F-terminated Si(100)-(2×1) (one F per dimer atom), etch step (*Si)2(*SiF)SnF + HF(g) → (*Si)(*SiF)SnF2 + *SiH (HF breaking the Sn-Si back bond; Sn in place of the reacting Si atom), computational cell spanning 1.18 nm² in the surface plane
functional: r2SCAN+rVV10
change in the cell's outward dipole (at the transition state, from the surface before the step): -0.04 e Å
Hirshfeld charge of the reacting Si atom (at the transition state): -0.04 e
Hirshfeld charge of the reacting Sn atom (at the transition state): 0.41 e
Hirshfeld charge of the reacting F atom (at the transition state): -0.15 e
Hirshfeld charge of the reacting H atom (at the transition state): 0.04 e
change in the cell's outward dipole (with the products adsorbed, from the surface before the step): -0.11 e Å

(101) surface of α-cristobalite SiO2 with a single-silanol density of 4.9 nm⁻², etch step (*O)SiF3 + HCl(g) → *OH + SiClF3(g) (HCl breaking the last Si-O back bond), computational cell spanning 1.63 nm² in the surface plane
functional: r2SCAN+rVV10
change in the cell's outward dipole (after the step, with any gaseous product gone, from the surface before the step): 0.01 e Å